formula	symmetry	system	functional	average nearest-neighbor outward relaxation at the defect site [Å]	maximum host-atom displacement [Å]
Sc3ZnN	Imma, no. 74	neutral Zn_N, 30-atom cell	DFT (r2SCAN)	0.232	0.430